Computed values

Calculations on O vacancy near the amorphous La2O3/amorphous SiO2 interface (3.1 Å into the a-La2O3 from interface 1) with TASK (remark: one site in one model; the glass itself may hold the carrier; the same calculation in HSE06 missed its lab check) yield an ε(0/-1) − E_VBM, a-La2O3 of 4.08 eV and an ε(-1/-2) − E_VBM, a-La2O3 of 4.77 eV.